Calculated properties

Task: estimate the r2SCAN result for rhombohedral VAl<sub>3</sub>Mg<sub>2</sub>S<sub>8</sub> (R-3m).
Answer: average spin moment per V atom including induced moments 2 μB

Q: What does r2SCAN give for monoclinic RuNa<sub>3</sub>KO<sub>5</sub> (C2/m)?
A: The average spin moment per Ru atom including induced moments is 2 μB.

Task: estimate the r2SCAN+U result for tetragonal TaZrCrO<sub>6</sub> (P4<sub>2</sub>nm).
Answer: average spin moment per Cr atom including induced moments 3 μB

Q: What does r2SCAN+U give for trigonal MoCrYO<sub>6</sub> (P-31c)?
A: The average spin moment per Cr atom including induced moments is 3 μB.

Task: estimate the r2SCAN result for cubic Ga<sub>4</sub>Co<sub>4</sub>Ca<sub>3</sub> (I-43m) (remark: With all its spins parallel, the crystal lies 57 meV per spin above this order in r2SCAN, which is far more than in the model. So its spins don't follow the model, and none of these values can be relied on).
Answer: average spin moment per Co atom including induced moments 1.13 μB

Q: What does r2SCAN give for triclinic RhHg<sub>2</sub>F<sub>8</sub> (P-1)?
A: The average spin moment per Rh atom including induced moments is 1 μB.

Task: estimate the r2SCAN+rVV10 result for monoclinic TcTlH<sub>2</sub>Cl<sub>8</sub> (C2/m).
Answer: average spin moment per Tc atom including induced moments 2 μB

Task: estimate the r2SCAN+rVV10 result for monoclinic C<sub>12</sub>H<sub>8</sub>MnN<sub>2</sub>O<sub>4</sub> (C2/c).
Answer: average spin moment per Mn atom including induced moments 5 μB